La2CuSnO6 (#14) by r2SCAN → ΔE_f -2.6 eV/atom
FeCr2S4 (#164) by PBE → density ρ 3.91 g cm⁻³, formation energy ΔE_cp relative to the most competing phases 70 meV/atom, atomization energy per atom 4.23 eV/atom, DOS at the Fermi level 0.17 per eV per atom [observed: FeCr2S4 (daubréelite, Fd-3m): density = 3.83 g/cm³]
Ba2Fe(CN)6 (#147), compare: mixture by PBEsol → volume calculated with the PBEsol functional 14.78 Å³ per atom, E_form at the PBEsol level -0.344 eV/atom
Cs2Pb2O3 (#199) by HSE06 → calculated direct band gap 2.46 eV
TiPd2 (Immm) by r2SCAN → K_0 178 GPa
Ca2Au4CdSn (Amm2) by r2SCAN → density ρ 10.19 g cm⁻³, atomization energy per atom 3.38 eV/atom, DOS at the Fermi level 0.427 per eV per atom
CrP4 (#15) by r2SCAN+rVV10 → magnetic moment per atom 0.0 μ_B/atom
MnFeNi2 (Fm-3m) by r2SCAN → ΔE_f -0.1 eV/atom